According to r2SCANh, of the electrons alone, at long wavelengths, orthorhombic Ta2CdO6 (Pmn2_1) has a Δn of 0.058 and a RI of 2.203.

At the r2SCAN+rVV10 level, orthorhombic ordered Cs0.5K0.5GaO2 (Pbca) shows a ρ of 4.76 g cm⁻³, an energy relative to competing phases of 23 meV per atom and a cohesive energy (E_coh) of 4.41 eV/atom.

At the HSE level, hexagonal ordered Ge0.5Si0.5 (P-6m2) shows a calculated smallest direct gap of 1.09 eV, a calculated band gap with SOC of 0.85 eV, a ρ of 3.91 g cm⁻³ and an energy relative to competing phases of 27 meV per atom. When Ge0.5Si0.5 (alloy, amorphous) is measured, the optical gap is 1.43 eV (film, hydrogenated a-Si,Ge:H, about 50 at.% Ge, magnetron sputtered, Tauc plot).

According to r²SCAN, rhombohedral Mo2V2O11 (R-3m) has an ε∞ (r2SCAN) of 7.39.

At the r²SCAN level, Sc2Os3Al (P63/mmc) shows a ρ of 11.55 g cm⁻³, an energy relative to competing phases of 37 meV per atom, a cohesive energy (E_coh) of 6.49 eV/atom and an electronic density of states at the Fermi level N(EF) of 0.87 per eV per atom.

According to r2SCAN+U, trigonal Nb3Ti3Fe2Ba7KO24 (P3m1) has a ρ of 5.92 g cm⁻³ and an energy relative to competing phases of 11 meV per atom.

At the r²SCAN level, monoclinic Hf4GaBiSr3Ge3O20 (C2) shows an enthalpy of formation of -2.87 eV/atom.

At the r²SCAN level, monoclinic Sn9TiZr6Ca16N32 (C2/m) shows a ρ of 5.46 g cm⁻³, an energy relative to competing phases of 41 meV per atom and a cohesive energy (E_coh) of 5.04 eV/atom.

According to r²SCAN, the (211) surface of cubic SnInPd2 (Fm-3m) has a surface energy σ of 0.73 J/m².

At the r2SCAN+rVV10 level, HgCdAs2P2 (C2) shows a net spin moment of 0.00 Bohr magnetons per atom.

At the phonons alone in r2SCAN, at 300 K level, rhombohedral Hf6InN4 (R-3m) shows an electron mean free path λ at 300 K (r2SCAN) of 6.3 nm.

At the HSE06+D3 level, hexagonal ZrBr2 (P6_3/mmc) shows an enthalpy of formation of -1.49 eV/atom. In experiments on ZrBr2 (phase not stated), the formation enthalpy is -96.7 kcal/mol (298 K).

At the r²SCAN level, orthorhombic RhAc2YO7 (Cmcm) (remark: the magnetic order is undecided) shows a maximum atomic magnetic moment μ_max of 0.84 Bohr magnetons, a Js of 0.15 T, an absolute value of the spin polarization at EF of 100 % and an energetic preference for ferromagnetism over the lowest-lying alternative ordering of 2.9 meV per magnetic atom.

According to r²SCAN, the (211) surface of tetragonal GaCd2Mg5 (I4/mcm) has a work function of 3.64 eV.

At the r²SCAN level, orthorhombic GaSi4As (Imm2) shows a bulk modulus of 86 GPa.

According to Boltzmann equation in r2SCAN, monoclinic HfNdSi4C2N5 (Cc) (temperature: 300) has an average lattice thermal conductivity at 300 K (r2SCAN) of 3.3 W/m-K, a lattice thermal conductivity along the least conductive direction at 300 K (BTE, r2SCAN) of 2.82 W/m-K, a max-to-min anisotropy ratio of the phonon thermal conductivity at 300 K from r²SCAN BTE calculations of 1.27, a mean relative phonon linewidth at 300 K (r2SCAN) of 1.9 % and a proportion of κL due to wave-like phonon tunnelling at 300 K (Boltzmann equation, r2SCAN) of 13.33 %.